Computed values

ωB97M-V//r2SCAN+rVV10 predicts that AlMe2Cl adsorbed on α-quartz SiO2(0001) with 9.7 F per nm² (molecular adsorbate, areal density 0.70 nm⁻²) (remark: not checked against measurements; counts from the monomer, though the vapour can be largely dimers; at best metastable, as a reacted form is lower in r2SCAN+rVV10) has an energy of adsorption, negative when adsorption is favorable of -0.55 eV.
HSE06-D3//r2SCAN+rVV10 predicts that SiHMe3 adsorbed on Si(110), with one H on each top Si atom (coverage 0.80 per nm², intact) (remark: not checked against measurements) has an energy of adsorption, negative when adsorption is favorable of -0.36 eV.